Relaxed structures from a DFT study of these cases:
- H in place of one Mo atom 0.6 Å below the Si-terminated Mo3Si(110) surface; H sits at the side of the vacancy
- H in place of one Mo atom 1.5 Å below the Si-terminated Mo3Si(110) surface; H sits at the side of the vacancy
- H in place of one Mo atom 2.4 Å below the Si-terminated Mo3Si(110) surface; H sits at the side of the vacancy
- H in place of one Mo atom 4.1 Å below the Si-terminated Mo3Si(110) surface; H sits at the side of the vacancy

They can include metastable forms, forms that only their symmetry keeps from distorting, and reference structures, such as a clean host or a free molecule. Many lattices were held, and may come from another functional. Learned potentials proposed many of the starting structures, and made any amorphous part.

A slab (1 H, 35 Mo and 16 Si atoms), relaxed in rev-vdW-DF2 with the first 16 atoms held:
52
Lattice="8.4742 0 0 -2.8247 7.9895 0 0 0 23.9" pbc="T T F"
Si 0 0 5.5
Si 4.237 0 5.5
Si -1.412 3.995 5.5
Si 2.825 3.995 5.5
Mo 6.356 1.498 6.365
Mo 0.706 2.497 6.365
Mo 0.706 5.493 6.365
Mo 3.531 6.491 6.365
Mo 2.119 0 7.23
Mo 3.531 1.997 7.23
Mo 4.943 3.995 7.23
Mo -2.119 5.992 7.23
Mo 7.768 0.499 8.095
Mo -0.706 3.495 8.095
Mo 2.119 4.494 8.095
Mo 2.119 7.49 8.095
Si 1.413 2.004 8.928
Si 5.649 1.998 8.947
Si 0.002 5.991 8.926
Si 4.231 5.99 8.928
Mo 3.513 0.515 9.832
Mo 3.552 3.48 9.834
Mo 6.335 4.505 9.832
Mo -2.106 7.481 9.836
Mo -0.697 1.991 10.656
Mo 0.701 4 10.664
Mo 2.112 5.995 10.664
Mo 3.54 7.983 10.656
Mo -0.705 6.491 11.543
Mo 2.117 1.504 11.553
Mo 4.986 2.467 11.604
Mo 4.937 5.492 11.553
Si 4.24 0.026 12.4
Si 8.468 0.004 12.431
Si 2.822 3.996 12.405
Si 7.038 3.984 12.4
Mo 0.594 2.548 13.247
Mo 0.784 5.438 13.243
Mo 3.445 6.58 13.247
Mo 6.475 1.413 13.33
Mo 3.519 2.025 14.108
Mo 4.913 3.996 14.108
Mo -2.118 5.996 14.119
Mo -0.71 7.988 14.119
Mo -0.828 3.547 15.034
Mo 2.186 4.447 15.041
Mo 2.03 7.588 15.034
H -2.187 7.539 15.174
Si 5.676 1.979 15.638
Si 1.333 2.087 15.591
Si 0.094 5.926 15.631
Si 4.126 6.037 15.591

A slab (1 H, 35 Mo and 16 Si atoms), relaxed in rev-vdW-DF2 with the first 16 atoms held:
52
Lattice="8.4742 0 0 -2.8247 7.9895 0 0 0 23.9" pbc="T T F"
Si 0 0 5.5
Si 4.237 0 5.5
Si -1.412 3.995 5.5
Si 2.825 3.995 5.5
Mo 6.356 1.498 6.365
Mo 0.706 2.497 6.365
Mo 0.706 5.493 6.365
Mo 3.531 6.491 6.365
Mo 2.119 0 7.23
Mo 3.531 1.997 7.23
Mo 4.943 3.995 7.23
Mo -2.119 5.992 7.23
Mo 7.768 0.499 8.095
Mo -0.706 3.495 8.095
Mo 2.119 4.494 8.095
Mo 2.119 7.49 8.095
Si 1.412 2.003 8.929
Si 5.648 1.999 8.948
Si 0 5.992 8.929
Si 4.232 5.99 8.929
Mo 3.515 0.516 9.832
Mo 3.555 3.479 9.834
Mo 6.334 4.504 9.829
Mo -2.106 7.48 9.834
Mo -0.702 1.995 10.66
Mo 0.706 3.998 10.661
Mo 2.116 5.993 10.658
Mo 3.533 7.986 10.659
Mo 2.109 1.507 11.546
Mo 4.933 5.497 11.545
Mo -0.7 6.487 11.535
Mo 4.986 2.47 11.613
Si 4.223 0.023 12.401
Si 8.462 0.005 12.42
Si 2.83 3.989 12.404
Si 7.049 4.003 12.399
Mo 3.443 6.584 13.243
Mo 6.475 1.428 13.338
Mo 0.591 2.544 13.253
Mo 0.801 5.433 13.25
Mo 3.511 2.003 14.124
Mo 4.928 3.997 14.115
Mo -2.093 5.992 14.103
Mo -0.692 7.953 14.106
Mo 2.195 4.421 15.041
Mo -0.823 3.541 15.053
Mo 2.062 7.588 15.095
Si 1.297 2.049 15.593
Si 5.67 1.992 15.646
Si 0.086 5.933 15.634
Si 4.138 6.061 15.563
H 3.491 7.466 16.321

A slab (1 H, 35 Mo and 16 Si atoms), relaxed in rev-vdW-DF2 with the first 16 atoms held:
52
Lattice="8.4742 0 0 -2.8247 7.9895 0 0 0 23.9" pbc="T T F"
Si 0 0 5.5
Si 4.237 0 5.5
Si -1.412 3.995 5.5
Si 2.825 3.995 5.5
Mo 6.356 1.498 6.365
Mo 0.706 2.497 6.365
Mo 0.706 5.493 6.365
Mo 3.531 6.491 6.365
Mo 2.119 0 7.23
Mo 3.531 1.997 7.23
Mo 4.943 3.995 7.23
Mo -2.119 5.992 7.23
Mo 7.768 0.499 8.095
Mo -0.706 3.495 8.095
Mo 2.119 4.494 8.095
Mo 2.119 7.49 8.095
Si 1.413 2.002 8.928
Si 5.649 1.998 8.947
Si 0.001 5.991 8.929
Si 4.231 5.989 8.93
Mo 3.515 0.513 9.835
Mo 3.554 3.479 9.833
Mo 6.335 4.504 9.832
Mo -2.106 7.479 9.833
Mo -0.702 1.992 10.657
Mo 0.706 3.996 10.66
Mo 2.118 5.99 10.66
Mo 3.534 7.986 10.657
Mo 2.107 1.504 11.542
Mo 4.931 5.498 11.546
Mo -0.702 6.482 11.533
Mo 4.986 2.467 11.606
Si 4.232 0.016 12.407
Si 8.465 0.003 12.419
Si 2.828 3.989 12.403
Si 7.041 3.996 12.406
Mo 0.802 5.435 13.247
Mo 6.469 1.415 13.335
Mo 0.594 2.544 13.251
Mo 3.448 6.582 13.258
Mo 3.507 2.016 14.117
Mo 4.912 4.014 14.12
Mo -2.08 5.991 14.105
Mo -0.684 7.95 14.094
Mo 2.199 4.431 15.041
Mo -0.801 3.539 15.061
Mo 2.03 7.594 15.092
Si 5.68 2.004 15.623
Si 1.312 2.05 15.592
Si 0.097 5.941 15.643
Si 4.147 6.058 15.59
H 5.517 0.646 16.571

A slab (1 H, 35 Mo and 16 Si atoms), relaxed in rev-vdW-DF2 with the first 16 atoms held:
52
Lattice="8.4742 0 0 -2.8247 7.9895 0 0 0 23.9" pbc="T T F"
Si 0 0 5.5
Si 4.237 0 5.5
Si -1.412 3.995 5.5
Si 2.825 3.995 5.5
Mo 6.356 1.498 6.365
Mo 0.706 2.497 6.365
Mo 0.706 5.493 6.365
Mo 3.531 6.491 6.365
Mo 2.119 0 7.23
Mo 3.531 1.997 7.23
Mo 4.943 3.995 7.23
Mo -2.119 5.992 7.23
Mo 7.768 0.499 8.095
Mo -0.706 3.495 8.095
Mo 2.119 4.494 8.095
Mo 2.119 7.49 8.095
Si 1.41 2.002 8.93
Si 5.65 2 8.933
Si 0.003 5.986 8.933
Si 4.235 5.99 8.934
Mo 3.513 0.511 9.831
Mo 3.545 3.489 9.835
Mo 6.339 4.505 9.833
Mo -2.098 7.478 9.829
Mo -0.705 1.997 10.667
Mo 0.706 3.996 10.686
Mo 2.116 5.993 10.673
Mo 3.534 7.987 10.658
Mo 2.116 1.513 11.536
Mo -0.714 6.488 11.546
Mo 4.944 2.476 11.55
Mo 4.945 5.508 11.555
Si 4.217 0.024 12.44
Si -2.8 7.97 12.433
Si 2.901 4 12.468
Si 6.993 3.986 12.451
Mo 6.436 1.421 13.248
Mo 0.621 2.554 13.242
Mo 0.783 5.425 13.241
Mo 3.449 6.568 13.252
Mo 3.622 2.111 14.118
Mo -0.7 7.988 14.062
Mo 6.25 5.842 14.153
Mo 7.835 0.434 15.049
Mo -0.763 3.544 15.083
Mo 2.14 4.439 15.051
Mo 2.059 7.544 15.065
H 6.057 4.373 15.282
Si 5.756 1.94 15.629
Si 1.408 1.993 15.584
Si 0.041 6.004 15.6
Si 4.125 6.014 15.62

A slab (1 H, 35 Mo and 16 Si atoms), relaxed in rev-vdW-DF2 with the first 16 atoms held:
52
Lattice="8.4742 0 0 -2.8247 7.9895 0 0 0 23.9" pbc="T T F"
Si 0 0 5.5
Si 4.237 0 5.5
Si -1.412 3.995 5.5
Si 2.825 3.995 5.5
Mo 6.356 1.498 6.365
Mo 0.706 2.497 6.365
Mo 0.706 5.493 6.365
Mo 3.531 6.491 6.365
Mo 2.119 0 7.23
Mo 3.531 1.997 7.23
Mo 4.943 3.995 7.23
Mo -2.119 5.992 7.23
Mo 7.768 0.499 8.095
Mo -0.706 3.495 8.095
Mo 2.119 4.494 8.095
Mo 2.119 7.49 8.095
Si 1.417 2.013 8.932
Si 5.638 2.005 8.938
Si -0.007 5.997 8.928
Si 4.224 5.982 8.932
Mo 3.51 0.515 9.826
Mo 6.334 4.509 9.826
Mo -2.114 7.487 9.82
Mo 3.573 3.466 9.884
Mo -0.713 2.027 10.663
Mo 0.698 4.015 10.651
Mo 2.097 5.993 10.651
Mo 3.501 7.986 10.663
Mo 2.091 1.51 11.536
Mo 4.923 5.514 11.536
Mo -0.734 6.511 11.546
Mo 4.981 2.47 11.659
H 6.514 1.386 11.937
Si 4.205 0.028 12.409
Si 8.379 0.067 12.419
Si 2.789 4.02 12.378
Si 7.025 4.015 12.409
Mo 0.594 2.566 13.246
Mo 0.761 5.454 13.248
Mo 3.428 6.574 13.246
Mo 2.078 0.029 14.079
Mo 3.435 2.05 14.068
Mo 4.861 4.068 14.068
Mo 6.314 6.02 14.079
Mo 7.869 0.428 14.923
Si 5.827 1.872 14.97
Mo -0.79 3.594 14.981
Mo 1.997 7.536 14.981
Mo 2.183 4.448 15.063
Si 1.279 2.056 15.649
Si 0.035 5.967 15.611
Si 4.138 6.098 15.648

A slab (1 H, 35 Mo and 16 Si atoms), relaxed in rev-vdW-DF2 with the first 16 atoms held:
52
Lattice="8.4742 0 0 -2.8247 7.9895 0 0 0 23.9" pbc="T T F"
Si 0 0 5.5
Si 4.237 0 5.5
Si -1.412 3.995 5.5
Si 2.825 3.995 5.5
Mo 6.356 1.498 6.365
Mo 0.706 2.497 6.365
Mo 0.706 5.493 6.365
Mo 3.531 6.491 6.365
Mo 2.119 0 7.23
Mo 3.531 1.997 7.23
Mo 4.943 3.995 7.23
Mo -2.119 5.992 7.23
Mo 7.768 0.499 8.095
Mo -0.706 3.495 8.095
Mo 2.119 4.494 8.095
Mo 2.119 7.49 8.095
Si 1.414 2.011 8.935
Si 5.635 2.008 8.942
Si -0.005 5.996 8.926
Si 4.221 5.987 8.937
Mo 3.508 0.511 9.822
Mo 6.333 4.514 9.82
Mo -2.114 7.485 9.822
Mo 3.58 3.459 9.893
Mo 0.691 4.013 10.649
Mo 6.331 0.02 10.659
Mo 7.744 2.017 10.651
Mo 2.094 6.005 10.654
Mo 2.088 1.505 11.529
Mo 4.921 5.517 11.535
Mo 5.013 2.447 11.639
Mo -0.743 6.517 11.551
Si 4.227 0.045 12.41
Si 8.329 0.086 12.421
Si 2.798 4.014 12.37
Si 7.014 4.003 12.391
Mo 0.596 2.575 13.226
Mo 0.755 5.454 13.244
Mo 3.417 6.579 13.239
H 7.324 1.868 13.923
Mo 2.063 0.028 14.072
Mo 3.43 2.048 14.063
Mo 4.853 4.055 14.072
Mo 6.302 6.019 14.072
Mo 7.83 0.449 14.96
Mo -0.831 3.616 14.993
Mo 1.978 7.513 15.004
Mo 2.176 4.447 15.052
Si 5.748 1.875 15.155
Si 1.271 2.061 15.638
Si 0.01 5.957 15.606
Si 4.129 6.087 15.64

A slab (1 H, 35 Mo and 16 Si atoms), relaxed in rev-vdW-DF2 with the first 16 atoms held:
52
Lattice="8.4742 0 0 -2.8247 7.9895 0 0 0 23.9" pbc="T T F"
Si 0 0 5.5
Si 4.237 0 5.5
Si -1.412 3.995 5.5
Si 2.825 3.995 5.5
Mo 6.356 1.498 6.365
Mo 0.706 2.497 6.365
Mo 0.706 5.493 6.365
Mo 3.531 6.491 6.365
Mo 2.119 0 7.23
Mo 3.531 1.997 7.23
Mo 4.943 3.995 7.23
Mo -2.119 5.992 7.23
Mo 7.768 0.499 8.095
Mo -0.706 3.495 8.095
Mo 2.119 4.494 8.095
Mo 2.119 7.49 8.095
Si 1.405 2.033 8.917
Si 0.003 5.992 8.924
Si 4.202 5.98 8.928
Si 5.628 1.997 8.96
Mo 3.482 0.547 9.808
Mo 6.315 4.516 9.808
Mo -2.121 7.493 9.81
Mo 3.573 3.427 9.904
Mo 6.34 0.019 10.648
Mo -0.707 2.021 10.649
Mo 0.681 4.021 10.658
Mo 2.093 6.022 10.658
H 5.084 3.71 10.987
Mo 2.086 1.557 11.53
Mo -0.745 6.534 11.528
Mo 4.873 5.527 11.56
Si 4.192 0.133 12.354
Si 8.401 0.066 12.391
Si 2.82 4 12.395
Si 6.983 4.041 12.389
Mo 6.255 1.598 13.092
Mo 0.558 2.624 13.228
Mo 0.741 5.496 13.234
Mo 3.37 6.627 13.236
Mo 2.047 0.069 14.074
Mo 3.432 2.085 14.114
Mo 4.852 4.1 14.131
Mo 6.289 6.075 14.087
Mo 7.676 0.591 14.925
Mo -0.846 3.622 15.028
Mo 2.098 4.532 15.05
Mo 1.967 7.627 15.024
Si 5.634 2.039 15.537
Si 1.254 2.11 15.599
Si -0.01 6.028 15.606
Si 4.09 6.145 15.605

A slab (1 H, 35 Mo and 16 Si atoms), relaxed in rev-vdW-DF2 with the first 16 atoms held:
52
Lattice="8.4742 0 0 -2.8247 7.9895 0 0 0 23.9" pbc="T T F"
Si 0 0 5.5
Si 4.237 0 5.5
Si -1.412 3.995 5.5
Si 2.825 3.995 5.5
Mo 6.356 1.498 6.365
Mo 0.706 2.497 6.365
Mo 0.706 5.493 6.365
Mo 3.531 6.491 6.365
Mo 2.119 0 7.23
Mo 3.531 1.997 7.23
Mo 4.943 3.995 7.23
Mo -2.119 5.992 7.23
Mo 7.768 0.499 8.095
Mo -0.706 3.495 8.095
Mo 2.119 4.494 8.095
Mo 2.119 7.49 8.095
Si 1.418 2.039 8.917
Si 0.002 5.991 8.922
Si 4.199 5.973 8.917
Si 5.624 2.015 8.981
Mo 3.484 0.549 9.808
Mo 6.293 4.522 9.808
Mo -2.119 7.49 9.803
Mo 3.607 3.441 9.923
Mo 6.338 0.008 10.641
Mo 7.755 2.011 10.641
Mo 0.677 4.013 10.645
Mo 2.092 6.013 10.645
Mo 2.075 1.545 11.518
Mo 4.884 5.518 11.518
Mo -0.746 6.519 11.515
Si 4.189 0.078 12.338
Si 6.972 4.014 12.338
Si 8.415 0.042 12.376
Si 2.807 4.007 12.369
H 4.745 2.637 12.84
Mo 6.269 1.559 13.08
Mo 0.546 2.595 13.214
Mo 0.734 5.473 13.223
Mo 3.385 6.609 13.214
Mo 2.036 0.042 14.072
Mo 3.413 2.043 14.077
Mo 4.861 4.09 14.077
Mo 6.289 6.056 14.072
Mo 7.703 0.546 14.934
Mo -0.846 3.598 15.004
Mo 2.106 4.504 15.029
Mo 1.975 7.588 15.004
Si 5.64 2.004 15.526
Si 1.254 2.083 15.59
Si -0.007 5.997 15.599
Si 4.103 6.114 15.59
